First-principles data

NaLiZnSiSe4 (Pc)
functional: DFT (PBEsol)
formation energy: -0.78 eV/atom

Fr2MoAgI6 (Fm-3m)
functional: r2SCAN meta-GGA
lowest zone-center optical phonon frequency (negative if imaginary): 15.06 cm-1

Rb2Li2MgZnSe4 (C222)
functional: r2SCAN meta-GGA
ρ: 3.870 g/cm3
avg. NN distance r_NN: 2.749 Å
a-axis length: 5.973 Å
lattice parameter b: 14.20 Å
lattice constant c: 5.975 Å
mean bond length at the Zn site for 4-fold coordination: 2.512 Å

Pd3InC (Pm-3m)
functional: DFT (PBEsol)
formation energy: -0.03 eV/atom